{"formula": "amorphous InGaZnO4 of low density (5.53 g/cm³)", "case": "Ga atom (bonded to 4 O; 2.42 Å from the defect) at interstitial H (charge -1; as a hydroxyl; nearest metals Ga at 2.4 Å, Zn at 2.5 Å, In at 3.1 Å, Ga at 3.4 Å and Zn at 3.6 Å)", "xc": "r²SCAN", "remark": "such values missed their lab check; a learned potential made the glass; metals trap two of the electrons, and in HSE06 such forms are almost never as stable as charge +1; includes a lasting rearrangement of the glass", "C_Q(⁷¹Ga) [MHz]": -19.6, "asymmetry parameter η of the electric field gradient tensor": 0.82}